WC run on PbTi2O5 in Pmmn, (100) surface, 7.4 Å film finished: ionization energy = 5.79 eV